Computed values

Within DFT-HSE06, Ge3Te2Se [#62] is found to have a calculated smallest direct gap of 0.61 eV.

MgCdZnAs2 [#142] was studied in DFT-HSE06, where its calculated smallest direct gap equals 1.18 eV.

Within r²SCANh, NdTiNbO6 [#33] (remark: 4f levels left out) is found to have a calculated smallest direct gap of 4.36 eV.

Within DFT-HSE06, InTeI [#156] is found to have a calculated smallest direct gap of 1.80 eV and a calculated fundamental gap including spin–orbit effects of 1.45 eV.

Within DFT-HSE06, SnGe2O6 [#162] is found to have a calculated smallest direct gap of 3.57 eV, a density ρ of 6.60 g/cc and a decomposition energy (negative if stable) of 22 meV atom⁻¹.

ordered CsHg0.75Zn0.25In0.5Al0.5Te3 [#15] was studied in DFT-HSE06, where its calculated smallest direct gap equals 2.00 eV.

Within DFT-HSE06, Na2LaAg(BO3)2 [#14] is found to have a calculated smallest direct gap of 4.67 eV and a density ρ of 4.17 g/cc.

Within DFT-HSE06, CdSb2 [#33] is found to have a calculated smallest direct gap of 1.22 eV.